Within DFT (PBEsol), CaCu₂O₃ [Pmmn] is found to have an electronic DOS in a window of about ±0.4 eV centered on the Fermi energy of 0.278 states/eV per atom.
Within GAM, the point defect As_N in SrNiSiN [P4/nmm] (1/8 substitution) is found to have an electronic DOS in a window of about ±0.4 eV centered on the Fermi energy of 0.376 states/eV per atom.
The point defect Hg_Au (site 2 of 2) in Ba₆IrPtAu₂ [R3] (dopant: Hg, 25%) was studied in DFT (LDA), where its electronic DOS in a window of about ±0.4 eV centered on the Fermi energy equals 0.676 states/eV per atom.
Within DFT (LDA), Ba3In2Sn3 [Cmcm] is found to have an electronic DOS in a window of about ±0.4 eV centered on the Fermi energy of 0.446 states/eV per atom.
Within DFT (LDA), the point defect P_Se in 1T-VSe₂ [P3̄m1] (1/18 substitution) is found to have an electronic DOS in a window of about ±0.4 eV centered on the Fermi energy of 0.716 states/eV per atom, a spin polarisation of the electronic states near the Fermi level of 14.12 %, a total spin magnetic moment of the cell of 4.673 μ_B and a maximum local spin moment of 0.670 μ_B.
Pt₇Pd [Fm3̄m] was studied in hybrid DFT (HSE06), where its electronic DOS in a window of about ±0.4 eV centered on the Fermi energy equals 1.232 states/eV per atom.
Within HISS, the neutral point defect Rh_Hf in Hf₃Rh₂Al₃ [P6̄2m] (24 atoms per supercell) is found to have an electronic DOS in a window of about ±0.4 eV centered on the Fermi energy of 0.378 states/eV per atom.
The point defect Sr_La in LaZnAl₂Si [I4mm] (1/9 substitution) was studied in mBEEF, where its electronic DOS in a window of about ±0.4 eV centered on the Fermi energy equals 0.417 states/eV per atom.